## single Si atom interacting with a perfect free-standing monolayer of 1H-WSe₂
r2SCAN+rVV10 results
remark: bonds of the sheet break open; new bonds form within the sheet; a trap on the path costs more to leave; the atom probably desorbs more easily than it passes; assumes that the spin changes freely
zero-point correction to the barrier to pass through the sheet from where it lands: 0.03 eV